{"formula": "isolated Ti adatom at the B-type step (triangular microfacet) on Rh(111)", "xc": "r2SCAN+rVV10", "remark": "the slab's magnetism may be an artefact", "relative energy of the lower-edge step site (terrace = 0) [eV]": -0.593}
{"formula": "isolated Bi adatom at the B-type step (triangular microfacet) on Pt(111)", "xc": "r2SCAN+rVV10", "remark": "the slab's magnetism may be an artefact", "relative energy of the lower-edge step site (terrace = 0) [eV]": -0.505}